Calculated properties

According to r2SCAN, the La-In compound La₃In₇ [Cmmm] has a colour parameter L* of 87, an a* coordinate in CIELAB color space of -1, a b* value of 4 and a CIELAB chroma C* of 4.
At the r2SCAN level, the Mn-Fe-Co compound Mn₆FeCo [P4/mmm] shows a colour parameter L* of 80, an a* coordinate in CIELAB color space of -1, a b* value of 1 and a CIELAB chroma C* of 2.
At the r2SCAN level, the Mg-In-Sn compound Mg₄InSn₃ [Pmmm] shows a colour parameter L* of 91, an a* coordinate in CIELAB color space of -2, a b* value of 3 and a CIELAB chroma C* of 3.
At the r2SCAN level, lutetium nickel silicide (Lu₃Ni₆Si₂) [Im-3m] shows a colour parameter L* of 85, an a* coordinate in CIELAB color space of -3, a b* value of 11 and a CIELAB chroma C* of 12.
At the r2SCAN level, the Ta-Ga compound Ta₆Ga₅ [P6₃/mmc] shows a colour parameter L* of 77, an a* coordinate in CIELAB color space of 0.00, a b* value of 4 and a CIELAB chroma C* of 4.
According to r2SCAN, the La-Au compound LaAu₅ [P6/mmm] has a colour parameter L* of 76, an a* coordinate in CIELAB color space of 7, a b* value of 6 and a CIELAB chroma C* of 9.
At the r2SCAN level, the La-Ag-Al compound La₃Ag₃Al₈ [Immm] shows a colour parameter L* of 82, an a* coordinate in CIELAB color space of -2, a b* value of -1 and a CIELAB chroma C* of 2.
At the r2SCAN level, Ti₄AuSiN₂ [P-6m2] shows a colour parameter L* of 78, an a* coordinate in CIELAB color space of -3, a b* value of 1 and a CIELAB chroma C* of 3.
According to r2SCAN, Mg4Rh2GaSi [P-6m2] has a colour parameter L* of 80, an a* coordinate in CIELAB color space of 2, a b* value of 0.00 and a CIELAB chroma C* of 2.
At the r2SCAN level, the Mg-Zr-Bi compound MgZr₆Bi [Amm2] shows a colour parameter L* of 80, an a* coordinate in CIELAB color space of 0.00, a b* value of 1 and a CIELAB chroma C* of 1.
At the r2SCAN level, the Cr-Mn-Cu-Au compound CrMnCuAu [I-4m2] shows a colour parameter L* of 76, an a* coordinate in CIELAB color space of 0.00, a b* value of -1 and a CIELAB chroma C* of 1.
At the r2SCAN level, Pd7InP2Te2 [I4/mmm] shows a colour parameter L* of 86, an a* coordinate in CIELAB color space of -2, a b* value of 4 and a CIELAB chroma C* of 5.
According to r2SCAN, the Ca-Ag-Sn compound CaAgSn₂ [Cmcm] has a colour parameter L* of 75, an a* coordinate in CIELAB color space of 2, a b* value of -3 and a CIELAB chroma C* of 4.
According to r2SCAN, magnesium platinum copper silicide (Mg₂Pt₃CuSi₄) [P-4m2] has a colour parameter L* of 82, an a* coordinate in CIELAB color space of -1, a b* value of 15 and a CIELAB chroma C* of 15.
At the r2SCAN level, the Ti-Fe-Ga compound Ti₆FeGa₂ [P-62m] shows a colour parameter L* of 77, an a* coordinate in CIELAB color space of -1, a b* value of 3 and a CIELAB chroma C* of 3.
At the r2SCAN level, ordered Ga₀.₇₅Al₀.₂₅ [Cmmm] shows a colour parameter L* of 98, an a* coordinate in CIELAB color space of 0.00, a b* value of 0.00 and a CIELAB chroma C* of 0.00.
According to r2SCAN, TiNi2Pd3 [Cmmm] has a colour parameter L* of 84, an a* coordinate in CIELAB color space of -1, a b* value of 0.00 and a CIELAB chroma C* of 1.
At the r2SCAN level, Sc2WNi9 [P4/mmm] shows a colour parameter L* of 83, an a* coordinate in CIELAB color space of -2, a b* value of 0.00 and a CIELAB chroma C* of 2.
At the r2SCAN level, palladium iridium telluride (Pd₂IrTe₄) [C2/m] shows a colour parameter L* of 79, an a* coordinate in CIELAB color space of 1, a b* value of 2 and a CIELAB chroma C* of 2.
According to r2SCAN, hafnium nickel telluride (Hf₆NiTe₂) [P-62m] has a colour parameter L* of 75, an a* coordinate in CIELAB color space of 1, a b* value of 3 and a CIELAB chroma C* of 3.
According to r2SCAN, the Pd-Ga-Al compound Pd₃Ga₂Al₈ [Cmmm] has a colour parameter L* of 84, an a* coordinate in CIELAB color space of -2, a b* value of -1 and a CIELAB chroma C* of 2.
According to r2SCAN, the Ca-Rh-Zn compound CaRh₂Zn₃ [P6/mmm] has a colour parameter L* of 74, an a* coordinate in CIELAB color space of 1, a b* value of 2 and a CIELAB chroma C* of 2.
According to r2SCAN, the Ca-Ir-In-Sn compound CaIrInSn [Amm2] has a colour parameter L* of 73, an a* coordinate in CIELAB color space of 3, a b* value of 2 and a CIELAB chroma C* of 4.
According to r2SCAN, the La-Ni-Ag compound La₄Ni₂Ag₅ [P2/m] has a colour parameter L* of 79, an a* coordinate in CIELAB color space of 0.00, a b* value of 4 and a CIELAB chroma C* of 4.